Calculated properties

1. Ta3Mo4Re2Fe (space group P4/mmm): r2SCAN volume 16 Å3/atom
2. YFe3IrAs12 (space group R-3): r2SCAN decomposition energy ΔEd (compound minus competing phases) 25 meV per atom
3. ScZr5Ni3 (space group Fmmm): r2SCAN E_form -0.3 eV atom⁻¹
4. LaLuV2O6 (space group Pmn21): r2SCAN+U compression modulus 192 GPa
5. NaMg2Bi2 (space group C2/m): r2SCAN+rVV10 net magnetization 0.0 μB/atom
6. Cu13Mg3Co7Pt3O26 (space group R3), temperature: 300, grain: 50: Boltzmann equation in PET-MAD, on a structure that the potential relaxed and DFT didn't MLIP-BTE ⟨κ_lat⟩ at room temperature 22.46 W/m-K, lattice contribution to the thermal conductivity at room temperature, maximum over all directions (Boltzmann transport, machine-learnt potential) 27.52 W/m-K, LTC in the most thermally resistive direction at room temperature from the phonon Boltzmann equation with MLIP force constants 19.93 W/m-K, κph anisotropy ratio (max/min, 300 K, MLFF + BTE) 1.38, isotropic average of κl at room temperature in the absence of isotopic disorder (MLFF-based Boltzmann transport calculation) 22.93 W/m-K, mean relative phonon linewidth at room temperature (BTE, machine-learning potential) 0.83 %
7. ScIrSe3 (space group Pna21): HSE06 computed direct gap Eg^dir 1.20 eV
8. ErGa3 (space group Pm-3m), (221) surface: r2SCAN E_vac − EF 3.9 eV
9. BaLaC4 (space group I41/amd): r2SCAN E_form -0.1 eV atom⁻¹
10. BaIn2O4 (space group P21/c): r2SCAN+rVV10 net magnetization 0.0 μB/atom
11. Mn7Fe2S8 (space group R-3m): r2SCAN compression modulus 54 GPa
12. Mg8TiSn7N16 (space group P1): r2SCAN (remark: without LO-TO splitting) highest-frequency Γ mode without LO–TO splitting 734 cm^-1
13. ScIrGa (space group Cmcm): r2SCAN volume 17 Å3/atom
14. SmBiAl2Mo2O12 (space group Pc): r2SCAN+U crystal density 6.42 g/cc, decomposition energy ΔEd (compound minus competing phases) 40 meV per atom
15. Y2Hg9Ge4F24 (space group P-1): r2SCAN+D4 crystal density 7.26 g/cc, decomposition energy ΔEd (compound minus competing phases) 33 meV per atom, density of states at the Fermi energy 0.05 per eV per atom
16. BaNbO3 (space group P63/mmc): r2SCAN crystal density 6.52 g/cc, decomposition energy ΔEd (compound minus competing phases) 41 meV per atom, atomisation energy per atom 6.47 eV atom⁻¹, density of states at the Fermi energy 0.22 per eV per atom